formula; symmetry; system; method; remark; result
MnCo4Al5; P4/mmm; (110) surface, 4.0 Å film; PBEsol+SOC; -; "D(E) averaged from about 0.2 eV below to about 0.2 eV above E_F 1.277 states/eV per atom; maximum spin magnetic moment on a single atom 2.871 μ_B; highest atom-resolved orbital moment m_L in absolute value 0.026 μ_B"
Pd2Au2Al; I4/mmm; (001)-oriented surface, 9.0 Å film; HSE06; -; D(E) averaged from about 0.2 eV below to about 0.2 eV above E_F 0.239 states/eV per atom
IrRhIn2; Fm-3m; (110) surface, 9.1 Å film; PBEsol; doubtful; D(E) averaged from about 0.2 eV below to about 0.2 eV above E_F 0.518 states/eV per atom
Sc2FeCo3; -; slab model of the (10-10) surface, about 8 Å thick (on the ordered crystal's own axes), with Zr for the outermost Sc; AM05; -; "D(E) averaged from about 0.2 eV below to about 0.2 eV above E_F 1.291 states/eV per atom; spin polarization near the Fermi level -37.96 %; maximum spin magnetic moment on a single atom 1.898 μ_B"
Co2AgAl4; R3m; (11-20)-oriented surface, 7.0 Å film; r2SCAN; -; "D(E) averaged from about 0.2 eV below to about 0.2 eV above E_F 0.486 states/eV per atom; spin polarization near the Fermi level -27.61 %; maximum spin magnetic moment on a single atom 1.807 μ_B"
Mg4Pt5Al; P4/mmm; (101)-oriented surface, 8.6 Å film; v2-sregTM; -; D(E) averaged from about 0.2 eV below to about 0.2 eV above E_F 0.309 states/eV per atom
Y6C2NTe3; -; slab model of the (010) surface, about 11 Å thick ({11-20} on the underlying hexagonal axes); HSE06; -; D(E) averaged from about 0.2 eV below to about 0.2 eV above E_F 0.325 states/eV per atom
Ni3AuZn2; P4/mmm; (110)-oriented surface, 4.0 Å film; r2SCAN; -; D(E) averaged from about 0.2 eV below to about 0.2 eV above E_F 0.618 states/eV per atom
Ba2Ca7; P-31m; (10-10)-oriented surface, 11.9 Å film; PBEsol; -; D(E) averaged from about 0.2 eV below to about 0.2 eV above E_F 1.615 states/eV per atom
Sc2TaNbGe2; -; slab model of the (001) surface, about 15 Å thick, with Ti for the outermost Sc; HSE06; -; "D(E) averaged from about 0.2 eV below to about 0.2 eV above E_F 0.372 states/eV per atom; spin polarization near the Fermi level 45.27 %; maximum spin magnetic moment on a single atom 1.302 μ_B"
U2W; I4/mmm; (100) surface, 8.5 Å film; r2SCAN+SOC; -; D(E) averaged from about 0.2 eV below to about 0.2 eV above E_F 2.137 states/eV per atom
Pd5NiGeSi2; Amm2; (010)-oriented surface, 16.9 Å film; PBEsol; -; D(E) averaged from about 0.2 eV below to about 0.2 eV above E_F 0.237 states/eV per atom
LaYBC2; I4mm; -; r2SCAN+SOC; -; D(E) averaged from about 0.2 eV below to about 0.2 eV above E_F 0.287 states/eV per atom
Co3Pd; I4/mmm; (100)-oriented surface, 7.2 Å film; PBEsol; -; "D(E) averaged from about 0.2 eV below to about 0.2 eV above E_F 1.200 states/eV per atom; spin polarization near the Fermi level -70.51 %; maximum spin magnetic moment on a single atom 1.949 μ_B"
fluorite PaO2; -; (110)-oriented surface, 5.7 Å film; r2SCAN; -; D(E) averaged from about 0.2 eV below to about 0.2 eV above E_F 1.352 states/eV per atom
V8AlGe2; C2/m; (110)-oriented surface, 7.9 Å film; HSE06; -; D(E) averaged from about 0.2 eV below to about 0.2 eV above E_F 0.559 states/eV per atom